DFT results

Task: estimate the PBE+D3(BJ) result for RbCsI2 (P4/mmm) (remark: doubtful).
Answer: harmonic mean of the directional hole effective masses 0.911 m₀